Simulation summary

Within r2SCAN+rVV10, HfCl4 adsorbed on Si(111), with one OH on each top Si atom (coverage 0.87 per nm², intact) (remark: an idealized termination) is found to have an adsorbate-induced shift of the vacuum level of 1.34 eV.